DFT results

crystal	case	method	remark	ordinary component of the high-frequency dielectric tensor, E ⊥ c	electronic dielectric constant along [0001]
Mg-Ge co-doped wurtzite AlN with 12.5% Mg and 12.5% Ge on the cation sites	zero stress, one Al₃₆Mg₆Ge₆N₄₈ special quasirandom structure (SQS)	GGA-PBEsol	the same calculation in r2SCAN+rVV10 missed its lab check	4.77	5.02
wurtzite GaN with 50% Sc on the cation sublattice	(0001) layer biaxially strained by +1%, one Ga₂₄Sc₂₄N₄₈ quasirandom cell, no configurational averaging	LDA	the same calculation in r2SCAN+rVV10 missed its lab check	6.45	6.78